Relaxed structures from a DFT study of the Te vacancy at the Cd core of the 30° Shockley partial in CdTe (F-43m)

They can include metastable forms and reference structures, such as a clean host or a free molecule. Learned potentials proposed many of the starting structures, and made any amorphous part.

The defect in the perfect supercell (Cd288Te287), relaxed in r2SCAN:
575
Lattice="24.0947 -22.7167 0 24.0947 22.7167 0 0 0 18.5481" pbc="T T T"
Te 24.089 -19.878 0.003
Cd 26.765 -18.928 0.001
Te 18.748 -16.086 0.003
Te 26.777 -16.086 -0.001
Cd 21.424 -15.141 0.001
Te 13.39 -12.299 0.004
Te 21.428 -12.3 -0.001
Cd 16.068 -11.354 0.003
Cd 32.146 -11.333 -0.002
Te 16.069 -8.513 0.001
Cd 10.708 -7.571 0.004
Cd 34.825 -7.445 0.025
Te 10.704 -4.73 0.003
Cd 5.332 -3.788 0.004
Cd 13.383 -3.787 0
Te 5.344 -0.948 0.002
Te 45.493 -0.948 0.011
Cd 8.022 -0.003 0
Cd 48.166 -0.003 0.008
Te 40.166 2.854 0.009
Cd 34.819 3.787 0.001
Cd 42.843 3.79 0.005
Te 26.775 6.628 0
Te 34.81 6.628 0.003
Cd 21.421 7.575 -0.001
Cd 29.454 7.573 0.001
Cd 37.487 7.577 0.004
Te 21.417 10.415 0.003
Te 29.45 10.414 0.006
Cd 16.081 11.345 0.022
Cd 24.096 11.364 0.006
Cd 32.128 11.36 0.005
Te 24.087 14.202 0.014
Te 32.124 14.2 0.007
Cd 26.765 15.148 0.009
Cd 18.794 15.231 0.01
Te 26.746 17.987 0.004
Cd 21.329 18.927 0.002
Te 16.11 14.2 0.074
Te 38.809 -4.688 2.192
Cd 33.665 -3.804 2.159
Cd 22.754 -18.93 2.322
Te 22.762 -16.087 2.32
Te 30.788 -16.09 2.314
Cd 17.407 -15.141 2.321
Cd 25.438 -15.138 2.317
Te 17.409 -12.3 2.32
Te 25.448 -12.297 2.314
Te 33.472 -12.304 2.311
Cd 12.049 -11.355 2.323
Cd 20.086 -11.354 2.317
Cd 28.124 -11.346 2.311
Te 12.048 -8.514 2.323
Te 20.09 -8.513 2.316
Te 28.142 -8.505 2.306
Te 36.154 -8.517 2.298
Cd 14.727 -7.57 2.32
Cd 22.768 -7.568 2.311
Cd 30.816 -7.546 2.297
Te 6.679 -4.73 2.324
Te 14.725 -4.729 2.32
Te 22.778 -4.727 2.311
Te 30.928 -4.712 2.261
Cd 9.359 -3.788 2.321
Cd 17.405 -3.787 2.315
Cd 25.458 -3.784 2.307
Cd 41.502 -3.833 2.336
Te 33.507 -0.963 2.281
Te 41.484 -0.966 2.296
Te 1.327 -0.947 2.323
Te 9.364 -0.947 2.319
Te 17.405 -0.946 2.314
Te 25.446 -0.943 2.309
Cd 4.004 -0.002 2.321
Cd 12.043 -0.004 2.316
Cd 20.084 0 2.312
Cd 28.125 0.003 2.304
Cd 36.199 -0.045 2.258
Cd 44.144 -0.007 2.325
Te 4.012 2.839 2.318
Te 12.046 2.837 2.314
Te 20.082 2.841 2.312
Te 28.119 2.842 2.312
Te 36.161 2.808 2.301
Te 44.175 2.838 2.325
Cd 6.688 3.785 2.316
Cd 14.723 3.783 2.312
Cd 22.76 3.788 2.313
Cd 30.798 3.786 2.312
Cd 38.825 3.789 2.324
Te 14.725 6.624 2.311
Te 22.758 6.629 2.318
Te 30.792 6.627 2.32
Te 38.824 6.631 2.323
Cd 9.37 7.571 2.313
Cd 17.406 7.559 2.317
Cd 25.437 7.576 2.319
Cd 33.471 7.573 2.321
Te 17.414 10.4 2.33
Te 25.431 10.416 2.326
Te 33.467 10.414 2.324
Cd 12.051 11.362 2.309
Cd 20.087 11.369 2.322
Cd 28.11 11.362 2.324
Te 20.073 14.206 2.331
Te 28.104 14.202 2.329
Cd 30.782 15.147 2.325
Cd 22.75 15.157 2.334
Te 22.718 17.993 2.317
Cd 25.399 18.929 2.323
Cd 38.8 -7.487 2.361
Cd 37.518 -3.786 4.542
Te 24.095 -19.874 4.641
Cd 26.77 -18.93 4.638
Te 18.746 -16.085 4.64
Te 26.774 -16.089 4.636
Cd 21.423 -15.139 4.637
Cd 29.45 -15.143 4.633
Te 13.39 -12.301 4.64
Te 21.428 -12.298 4.635
Te 29.456 -12.303 4.63
Cd 16.068 -11.355 4.638
Cd 24.105 -11.351 4.631
Cd 32.13 -11.353 4.628
Te 16.069 -8.515 4.638
Te 24.113 -8.511 4.628
Te 32.139 -8.515 4.62
Cd 10.706 -7.57 4.642
Cd 18.748 -7.57 4.634
Cd 26.79 -7.562 4.62
Cd 34.817 -7.568 4.612
Te 10.699 -4.73 4.643
Te 18.751 -4.729 4.633
Te 26.833 -4.723 4.608
Te 34.837 -4.733 4.587
Cd 5.335 -3.787 4.643
Cd 13.38 -3.788 4.638
Cd 21.431 -3.785 4.628
Cd 29.53 -3.791 4.568
Te 29.476 -0.951 4.613
Te 5.346 -0.947 4.64
Te 13.384 -0.947 4.636
Te 21.427 -0.945 4.63
Te 37.498 -0.947 4.622
Te 45.506 -0.941 4.643
Cd 8.023 -0.002 4.638
Cd 16.063 -0.004 4.633
Cd 24.105 0.003 4.627
Cd 32.159 -0.018 4.597
Cd 40.179 -0.008 4.611
Cd 48.181 0.002 4.642
Te 8.028 2.838 4.635
Te 16.064 2.837 4.631
Te 24.1 2.844 4.633
Te 32.143 2.825 4.621
Te 40.165 2.837 4.639
Cd 10.706 3.782 4.633
Cd 18.743 3.782 4.633
Cd 26.779 3.789 4.631
Cd 34.823 3.768 4.613
Cd 42.838 3.79 4.638
Te 10.709 6.623 4.63
Te 18.745 6.622 4.637
Te 26.774 6.629 4.639
Te 34.812 6.613 4.633
Cd 13.386 7.569 4.63
Cd 21.421 7.577 4.637
Cd 29.453 7.575 4.638
Cd 37.484 7.575 4.639
Te 13.388 10.41 4.626
Te 21.417 10.418 4.645
Te 29.447 10.415 4.644
Cd 16.061 11.364 4.635
Cd 24.095 11.366 4.645
Cd 32.126 11.362 4.642
Te 16.07 14.201 4.631
Te 32.121 14.202 4.646
Cd 26.765 15.151 4.648
Te 26.749 17.99 4.645
Te 42.839 -4.725 4.676
Te 24.087 14.205 4.653
Cd 18.746 15.16 4.654
Cd 21.419 18.937 4.657
Te 33.467 -12.309 6.945
Cd 28.114 -11.357 6.947
Te 28.117 -8.518 6.943
Te 36.152 -8.522 6.933
Cd 22.769 -7.568 6.947
Cd 30.792 -7.572 6.933
Cd 38.828 -7.568 6.948
Te 22.784 -4.727 6.941
Te 30.812 -4.733 6.926
Te 38.828 -4.731 6.901
Cd 25.469 -3.787 6.923
Cd 33.489 -3.786 6.901
Te 25.452 -0.947 6.941
Te 33.482 -0.949 6.934
Cd 20.085 -0.002 6.949
Cd 28.132 -0.006 6.932
Cd 36.161 -0.004 6.936
Te 28.122 2.835 6.944
Te 36.151 2.837 6.947
Cd 14.723 3.779 6.949
Cd 30.802 3.777 6.938
Te 14.726 6.62 6.946
Cd 9.37 7.567 6.949
Cd 33.472 7.569 6.947
Cd 12.047 11.356 6.942
Cd 22.755 -18.929 6.959
Te 22.758 -16.088 6.957
Te 30.788 -16.093 6.952
Cd 17.407 -15.14 6.957
Cd 25.434 -15.144 6.954
Te 17.408 -12.3 6.957
Te 25.438 -12.303 6.952
Cd 12.05 -11.356 6.959
Cd 20.086 -11.354 6.954
Te 12.049 -8.516 6.959
Te 20.091 -8.514 6.952
Cd 14.728 -7.571 6.956
Te 6.668 -4.729 6.971
Te 14.728 -4.73 6.955
Cd 9.35 -3.789 6.962
Cd 17.408 -3.787 6.952
Cd 41.501 -3.775 6.992
Te 1.33 -0.945 6.963
Te 9.361 -0.948 6.958
Te 17.406 -0.946 6.951
Te 41.497 -0.939 6.957
Cd 4.006 -0.002 6.96
Cd 12.041 -0.005 6.954
Cd 44.175 0.001 6.965
Te 4.013 2.839 6.957
Te 12.045 2.836 6.952
Te 20.084 2.838 6.951
Te 44.174 2.842 6.96
Cd 6.689 3.783 6.954
Cd 22.761 3.792 6.952
Cd 38.829 3.786 6.954
Te 22.756 6.633 6.959
Te 30.795 6.619 6.951
Te 38.825 6.627 6.957
Cd 17.402 7.572 6.952
Cd 25.435 7.579 6.957
Te 17.402 10.413 6.952
Te 25.429 10.42 6.967
Te 33.468 10.41 6.956
Cd 20.08 11.365 6.965
Cd 28.108 11.365 6.963
Te 20.073 14.203 6.978
Te 28.1 14.205 6.971
Cd 30.779 15.148 6.965
Cd 22.751 15.153 6.974
Te 22.743 17.991 6.988
Cd 25.422 18.931 6.976
Cd 34.789 -7.566 9.224
Te 34.812 -4.73 9.245
Cd 29.461 -3.785 9.239
Cd 37.493 -3.787 9.206
Te 24.09 -19.877 9.279
Cd 26.767 -18.934 9.276
Te 18.743 -16.088 9.277
Te 26.771 -16.093 9.273
Cd 21.42 -15.143 9.276
Cd 29.447 -15.148 9.27
Te 13.391 -12.302 9.277
Te 21.422 -12.303 9.274
Te 29.45 -12.308 9.267
Cd 16.069 -11.355 9.276
Cd 24.099 -11.357 9.27
Cd 32.126 -11.364 9.26
Te 16.071 -8.514 9.274
Te 24.104 -8.517 9.268
Te 32.123 -8.523 9.257
Cd 10.707 -7.571 9.277
Cd 18.75 -7.569 9.271
Cd 26.781 -7.572 9.263
Te 10.702 -4.731 9.277
Te 18.757 -4.729 9.268
Te 26.786 -4.732 9.258
Te 42.814 -4.721 9.332
Cd 5.317 -3.791 9.293
Cd 13.383 -3.788 9.273
Cd 21.44 -3.788 9.263
Te 5.339 -0.95 9.282
Te 13.385 -0.947 9.272
Te 21.429 -0.947 9.266
Te 29.465 -0.947 9.259
Te 37.484 -0.949 9.272
Te 45.503 -0.946 9.287
Cd 8.018 -0.007 9.277
Cd 16.064 -0.002 9.27
Cd 24.108 -0.003 9.26
Cd 32.145 -0.004 9.253
Cd 40.163 0.002 9.274
Cd 48.179 -0.001 9.282
Te 8.025 2.834 9.274
Te 16.064 2.839 9.269
Te 24.103 2.838 9.266
Te 32.135 2.836 9.264
Te 40.161 2.841 9.277
Cd 10.703 3.778 9.271
Cd 18.743 3.784 9.268
Cd 26.782 3.784 9.263
Cd 34.809 3.793 9.256
Cd 42.839 3.788 9.279
Te 10.707 6.62 9.268
Te 18.744 6.625 9.269
Te 26.777 6.624 9.271
Te 34.809 6.631 9.271
Cd 13.386 7.559 9.264
Cd 21.419 7.585 9.278
Cd 29.456 7.57 9.269
Cd 37.489 7.574 9.276
Te 13.389 10.401 9.258
Te 21.41 10.426 9.292
Te 29.451 10.411 9.277
Cd 16.062 11.36 9.265
Cd 24.09 11.37 9.287
Cd 32.129 11.357 9.275
Te 16.064 14.201 9.274
Te 24.078 14.211 9.301
Te 32.124 14.198 9.279
Cd 18.745 15.16 9.297
Cd 26.759 15.153 9.29
Te 26.726 17.991 9.317
Cd 21.407 18.928 9.313
Te 36.121 -8.552 11.542
Te 38.854 -4.751 11.54
Cd 22.751 -18.934 11.599
Te 22.756 -16.092 11.595
Te 30.781 -16.1 11.589
Cd 17.408 -15.142 11.597
Cd 25.432 -15.147 11.592
Te 17.408 -12.301 11.595
Te 25.435 -12.306 11.59
Te 33.457 -12.317 11.582
Cd 12.051 -11.355 11.595
Cd 20.086 -11.356 11.594
Cd 28.111 -11.361 11.585
Te 12.05 -8.515 11.595
Te 20.089 -8.515 11.591
Te 28.116 -8.521 11.585
Cd 14.729 -7.57 11.593
Cd 22.767 -7.57 11.589
Cd 30.792 -7.577 11.579
Cd 38.77 -7.598 11.568
Te 6.679 -4.734 11.601
Te 14.729 -4.729 11.591
Te 22.776 -4.73 11.587
Te 30.785 -4.737 11.571
Cd 9.359 -3.789 11.596
Cd 17.41 -3.787 11.586
Cd 25.457 -3.786 11.586
Cd 33.449 -3.788 11.553
Te 1.312 -0.954 11.607
Te 9.363 -0.948 11.595
Te 17.407 -0.946 11.587
Te 25.445 -0.946 11.582
Te 33.482 -0.949 11.581
Te 41.488 -0.947 11.6
Cd 3.992 -0.012 11.601
Cd 12.042 -0.004 11.591
Cd 20.086 -0.001 11.584
Cd 28.123 -0.001 11.578
Cd 36.149 0.035 11.579
Cd 44.164 0.002 11.606
Te 4.003 2.83 11.597
Te 12.045 2.837 11.589
Te 20.084 2.84 11.586
Te 28.119 2.839 11.584
Te 44.169 2.842 11.601
Te 36.145 2.862 11.585
Cd 6.681 3.775 11.593
Cd 14.723 3.782 11.588
Cd 22.762 3.785 11.584
Cd 30.797 3.785 11.584
Cd 38.833 3.788 11.598
Te 14.725 6.624 11.587
Te 22.76 6.626 11.59
Te 30.793 6.625 11.59
Te 38.825 6.629 11.596
Cd 9.362 7.557 11.586
Cd 17.404 7.564 11.587
Cd 25.439 7.573 11.59
Cd 33.471 7.573 11.593
Te 17.407 10.407 11.579
Te 25.433 10.413 11.598
Te 33.468 10.413 11.595
Cd 12.043 11.317 11.576
Cd 20.077 11.385 11.614
Cd 28.112 11.359 11.596
Te 20.052 14.228 11.637
Te 28.105 14.198 11.602
Cd 30.783 15.143 11.599
Cd 22.736 15.17 11.616
Cd 25.345 18.922 11.636
Cd 41.563 -3.785 11.708
Te 22.647 18.004 11.693
Cd 37.225 -3.567 13.441
Cd 34.816 -7.6 13.846
Te 24.078 -19.893 13.918
Cd 26.754 -18.942 13.914
Te 18.744 -16.089 13.916
Te 26.767 -16.099 13.911
Cd 29.443 -15.151 13.908
Cd 21.422 -15.144 13.916
Te 13.39 -12.299 13.914
Te 21.425 -12.303 13.912
Te 29.449 -12.309 13.905
Cd 16.068 -11.354 13.913
Cd 24.102 -11.356 13.91
Cd 32.123 -11.361 13.898
Te 16.069 -8.514 13.912
Te 24.109 -8.515 13.908
Te 32.133 -8.518 13.902
Cd 10.709 -7.571 13.914
Cd 18.748 -7.57 13.909
Cd 26.786 -7.567 13.906
Te 34.764 -4.752 13.908
Te 10.705 -4.731 13.913
Te 18.751 -4.729 13.907
Te 26.803 -4.728 13.906
Cd 5.33 -3.79 13.917
Cd 13.385 -3.787 13.91
Cd 21.431 -3.786 13.905
Cd 29.485 -3.78 13.913
Te 5.342 -0.95 13.917
Te 45.467 -0.964 13.933
Te 13.386 -0.947 13.909
Te 21.426 -0.946 13.904
Te 29.462 -0.943 13.9
Te 37.499 -0.864 13.932
Cd 8.02 -0.005 13.913
Cd 16.065 -0.003 13.905
Cd 24.104 0 13.902
Cd 32.14 -0.001 13.901
Cd 48.148 -0.022 13.924
Te 8.026 2.836 13.911
Te 16.065 2.838 13.905
Te 24.101 2.841 13.904
Te 32.133 2.838 13.905
Te 40.159 2.839 13.92
Cd 10.704 3.78 13.908
Cd 18.743 3.785 13.905
Cd 26.78 3.786 13.904
Cd 34.809 3.786 13.917
Cd 42.836 3.787 13.925
Te 10.708 6.623 13.906
Te 18.742 6.627 13.908
Te 26.776 6.626 13.91
Te 34.808 6.627 13.913
Cd 13.386 7.566 13.906
Cd 21.422 7.573 13.908
Cd 29.455 7.573 13.91
Cd 37.485 7.577 13.914
Te 13.388 10.412 13.905
Te 21.418 10.414 13.918
Te 29.451 10.413 13.915
Cd 16.074 11.338 13.891
Cd 24.097 11.364 13.917
Cd 32.129 11.359 13.915
Te 16.09 14.2 13.866
Te 24.085 14.201 13.924
Te 32.126 14.199 13.917
Cd 26.763 15.144 13.922
Te 26.744 17.983 13.925
Cd 40.242 0.001 13.967
Cd 18.764 15.268 13.95
Cd 21.194 18.912 14.014
Te 42.558 -4.66 14.193
Cd 22.733 -18.949 16.234
Te 22.755 -16.103 16.232
Te 30.784 -16.094 16.227
Cd 17.407 -15.14 16.235
Cd 25.429 -15.149 16.229
Te 17.408 -12.299 16.232
Te 25.442 -12.306 16.227
Te 33.455 -12.311 16.221
Cd 12.051 -11.355 16.233
Cd 20.086 -11.354 16.23
Cd 28.118 -11.355 16.226
Te 12.049 -8.515 16.233
Te 20.09 -8.513 16.228
Te 28.133 -8.513 16.222
Te 36.095 -8.518 16.222
Cd 14.728 -7.57 16.23
Cd 22.767 -7.568 16.226
Cd 30.807 -7.559 16.231
Te 6.68 -4.732 16.235
Te 14.728 -4.73 16.229
Te 22.775 -4.728 16.224
Te 30.85 -4.722 16.224
Cd 9.359 -3.788 16.232
Cd 17.407 -3.786 16.226
Cd 25.456 -3.783 16.223
Te 1.318 -0.951 16.238
Te 9.365 -0.948 16.23
Te 17.406 -0.946 16.225
Te 25.445 -0.944 16.221
Te 33.481 -0.948 16.216
Cd 3.996 -0.007 16.234
Cd 12.043 -0.004 16.227
Cd 20.084 -0.001 16.222
Cd 28.123 0.002 16.223
Te 4.007 2.835 16.231
Te 12.046 2.838 16.226
Te 20.084 2.84 16.223
Te 28.118 2.842 16.223
Te 36.153 2.838 16.229
Te 44.156 2.808 16.238
Cd 6.683 3.781 16.229
Cd 14.724 3.781 16.224
Cd 22.762 3.787 16.223
Cd 30.796 3.787 16.226
Cd 38.83 3.793 16.243
Te 14.726 6.624 16.223
Te 22.759 6.627 16.228
Te 30.793 6.627 16.229
Te 38.823 6.633 16.232
Cd 9.366 7.561 16.225
Cd 17.402 7.574 16.225
Cd 25.438 7.574 16.229
Cd 33.471 7.574 16.232
Te 17.398 10.419 16.229
Te 25.434 10.414 16.235
Te 33.468 10.414 16.234
Cd 12.03 11.336 16.222
Cd 20.08 11.364 16.233
Cd 28.112 11.36 16.235
Te 20.069 14.201 16.239
Te 28.106 14.199 16.239
Cd 22.746 15.149 16.244
Cd 30.784 15.145 16.236
Te 22.703 17.984 16.245
Cd 25.385 18.926 16.236
Cd 38.838 -8.123 16.255
Cd 33.536 -3.787 16.33
Te 41.458 -1.068 16.259
Cd 36.156 -0.001 16.323
Cd 44.1 -0.046 16.251
Cd 40.621 -3.927 16.514
Cd 38.183 -3.925 17.914
Te 35.189 -4.658 18.437
Cd 29.453 -15.133 18.546
Te 29.469 -12.29 18.542
Cd 24.105 -11.353 18.545
Te 24.113 -8.512 18.542
Te 32.179 -8.489 18.534
Cd 18.747 -7.569 18.546
Cd 26.79 -7.565 18.54
Te 18.75 -4.728 18.545
Te 26.808 -4.725 18.538
Te 42.738 -4.687 18.487
Cd 21.43 -3.785 18.542
Cd 29.491 -3.788 18.542
Te 37.528 -1.07 18.524
Te 13.385 -0.947 18.546
Te 21.425 -0.944 18.541
Te 29.467 -0.946 18.536
Cd 16.064 -0.002 18.543
Cd 24.103 0.002 18.54
Cd 32.146 0.003 18.535
Cd 40.138 0.019 18.511
Te 8.028 2.838 18.546
Te 16.065 2.839 18.542
Te 24.1 2.842 18.543
Te 32.138 2.843 18.542
Cd 10.706 3.783 18.544
Cd 18.743 3.785 18.541
Cd 26.779 3.788 18.542
Te 10.711 6.626 18.543
Te 18.743 6.626 18.542
Cd 13.388 7.573 18.54
Te 13.394 10.417 18.536
